First-principles data

| crystal | space group | theory | C66 [GPa] |
|---|---|---|---|
| corundum-type Ti2O3 | R-3c | r2SCAN | 99.7 |
| Ta4AlC3 MAX phase | - | r2SCAN | 172 |
| Cs2AgBiCl6 double perovskite | - | r2SCAN | 8.7 |